DFT results

When a neutral Cs monovacancy in CsRbGeF6 (#216) (vs. pure elements, 36 atoms/cell) is calculated with MACE-MPA-0 (machine-learned potential), the defect formation energy is 5.25 eV.

We ran optB86b-vdW on a neutral In monovacancy in InGaN2 (#115) (vs. pure elements, 32 atoms/cell) (remark: doubtful: it includes the strain energy of another functional's geometry) and found that its defect formation energy is 5.77 eV.

When the (11-20) surface plane of ZnSiN2 (#160) (thickness t = 6.1 Å) is calculated with GGA-PBEsol, the surface energy is 1.27 J/m^2.

When Ga3N2As (#44) is calculated with LDA, the N(E) within ~0.2 eV of EF is 0.047 states/eV per atom.

We ran GGA-PBE on the (100) surface plane of MoGeSi (#107) (thickness t = 4.9 Å) and found that its surface energy is 2.10 J/m^2.

We ran GGA-PBE on BaAl2P2 (#194) and found that its cell parameter a is 3.975 angstrom and its unit cell dimension c is 17.92 angstrom.

When In2Ga2P3As (#25) is calculated with MACE-MPA-0 (machine-learned potential), the atomic volume is 24.4 Å³ per atom.

We ran LDA on TiNb2CN2 (#44) and found that its N(E) within ~0.2 eV of EF is 0.350 states/eV per atom.

We ran PBE+rVV10L on the (010) surface of WMo (Cmmm) (9.0 Å film) (remark: doubtful) and found that its N(E) within ~0.2 eV of EF is 0.951 states/eV per atom.

We ran PBE0@PBE on the (10-10) surface plane of wurtzite AlN (thickness t = 5.4 Å) and found that its calculated energy gap is 4.45 eV. In experiments on bulk AlN (hexagonal, P63mc), the band gap is 6.28 eV (0 K).

When the (11-20) surface plane of RuMo (#166) (thickness t = 9.7 Å) is calculated with GGA-PBEsol (remark: doubtful: it includes the strain energy of another functional's geometry), the surface energy is 2.84 J/m^2.

When HfTi4N5 (#166) is calculated with TPSS (remark: doubtful: it includes the strain energy of another functional's geometry), the ΔEf is -1.79 eV atom⁻¹.

We ran r²SCAN on Ge incorporated on the P sublattice in CdP2 (#98) (1/16 substitution) and found that its cell parameter a is 7.782 angstrom, its unit cell dimension c is 4.496 angstrom, its mean dopant–neighbour distance over the 2 closest atoms is 2.359 angstrom and its relative change in volume per atom is 1.022 %.

We ran PBE0@PBE on the (100) surface plane of cristobalite-type AlPO4 (#82) (thickness t = 10.2 Å) and found that its electron affinity (EA) is 3.74 eV.

When Sb incorporated on the S sublattice (next to 3 Sn) in MoSn3S8 (#166) (1/16 substitution) is calculated with LDA (remark: doubtful: the average over energy may be far from the value at the Fermi level itself, and can even change the other way), the N(E) within ~0.4 eV of EF is 0.363 states/eV per atom.

When Zr incorporated on the Hf sublattice in HfMoCN (#156) (1/9 substitution) is calculated with PET-OMat-S (machine-learned potential), the energy of substitution is 0.15 eV.

When Ge incorporated on the P sublattice in zincblende BP (#216) (1/27 substitution) is calculated with MACE-MPA-0 (machine-learned potential), the energy of substitution is 1.65 eV.

We ran PBE0 on a neutral S monovacancy (site 2 of 3) in TiSnS3Se (#156) (supercell of 24 atoms) (remark: doubtful: the moment doesn't fit the electron count, so bands are partly filled on this k-mesh) and found that its calculated widest DOS gap near the Fermi level EF is 0.518 eV, its calculated energy gap between occupied and unoccupied states is 0.000 eV, its net spin magnetization integrated over the cell is 1.5 μ_B and its largest local spin magnetic moment μ_spin is 0.507 μ_B.

When HgMnO3 (#221) is calculated with PBEsol+U, the largest local spin magnetic moment μ_spin is 3.007 μ_B.

When the (0001) surface plane of C40 TaSi2 (#181) (thickness t = 10.9 Å) is calculated with GGA-PBEsol, the N(E) within ~0.2 eV of EF is 0.711 states/eV per atom.

When the (001) surface plane of bcc Fe (thickness t = 4.2 Å) is calculated with PW91, the N(E) within ~0.2 eV of EF is 1.219 states/eV per atom, the degree of spin polarisation around EF is -67.27 % and the largest local spin magnetic moment μ_spin is 2.919 μ_B.

When a sheet of Mo4ReS10 (Cm) (2 layers) is calculated with PBE+D3(BJ), the average nearest-neighbour interatomic distance is 2.395 angstrom, the out-of-plane distance between the outermost atoms is 9.217 angstrom and the average interlayer distance d is 6.013 angstrom.

We ran r²SCAN on the (010) surface plane of Y2Re2AlSb (#38) (thickness t = 8.4 Å) and found that its work function is 4.06 eV.

When neutral antisite Si on the P sublattice in chalcopyrite MgSiP2 (#122) (supercell of 32 atoms) is calculated with revPBE, the net spin magnetization integrated over the cell is 1 μ_B and the largest local spin magnetic moment μ_spin is 0.191 μ_B.

When As incorporated on the Te sublattice in a sheet of Sb2Se2Te (1/7 substitution) is calculated with PET-OMat-S (machine-learned potential), the energy of substitution is 0.80 eV.

We ran AM05 on the (001) surface plane of C54-TiSi2 (thickness t = 12.7 Å) and found that its work function is 3.42 eV. When TiSi2 (Fddd) is measured, the work function is 4 eV (approximate mid-value of reported values).

We ran GGA-PBE on CoIrNi2Si8 (C2/m) (remark: doubtful: it includes the strain energy of another functional's geometry) and found that its ΔEf is -0.41 eV atom⁻¹.

When W incorporated on the vanadium sublattice in V2NbC3 (#164) (dopant: W, 25%) is calculated with GGA-PBE, the cell parameter a is 3.058 angstrom, the unit cell dimension c is 7.429 angstrom, the mean dopant–neighbour distance over the 6 closest atoms is 2.171 angstrom and the relative change in volume per atom is 2.642 %.

When the (11-20) surface plane of GaAlP2 (#156) (thickness t = 9.6 Å) is calculated with LDA (remark: doubtful: it includes the strain energy of another functional's geometry), the surface energy is 0.94 J/m^2.

We ran GGA-PBEsol on Zr incorporated on the Na sublattice in NaGa4 (#139) (1/5 substitution) and found that its cell parameter a is 4.249 angstrom, its unit cell dimension c is 11.05 angstrom, its mean dopant–neighbour distance over the 16 closest atoms is 3.399 angstrom and its relative change in volume per atom is 0.151 %.

We ran LDA on MgCdCl4 (#12) and found that its ΔEf is -1.63 eV atom⁻¹.

When the (11-20) surface plane of PbSnSSe (#160) (thickness t = 4.2 Å) is calculated with GGA-PBEsol, the electron affinity (EA) is 3.41 eV.